Calculated properties

scalar-relativistic Hartree-Fock gives a two-atom system of uncharged N and Sb in free space (ΔE = E_pair − ΣE_atom, lowest electronic state identified) (remark: not checked against measurements) an interaction energy (0.15 Å apart) of 11647.0 eV, an interaction energy (0.2 Å apart) of 6765.8 eV, an interaction energy (0.25 Å apart) of 4195.7 eV, an interaction energy (0.3 Å apart) of 2756.0 eV, an interaction energy (0.35 Å apart) of 1912.2 eV and an interaction energy (0.4 Å apart) of 1384.1 eV.
transition-state theory on r2SCAN+rVV10 gives the reaction N-H* + Hf(NMe2)4 → N-Hf(NMe2)3* + HNMe2 (Hf(NMe2)4 = tetrakis(dimethylamido)hafnium) at a full inhibitor layer of CF3COOH (bound by CF3COOH + NH2* → C2O2F3* + NH3; 3.4 per nm²), less one molecule per cell, on non-crystalline Si3N4 with 4.3 surface NH2 and 4.3 surface NH per square nanometer (1.16 nm² supercell, gas pressure 10 Pa) (remark: not checked against measurements; its edge-sharing tetrahedra may be unusually reactive; one patch of a glass that a learned potential made; the slab has a lower form; with estimated vibrations) a log10 of the net rate per site in s⁻¹, ignoring competing reactions (150 °C) of -4.5, a log10 of the net rate per site in s⁻¹, ignoring competing reactions (250 °C) of -4.7 and a log10 of the net rate per site in s⁻¹, ignoring competing reactions (350 °C) of -4.9.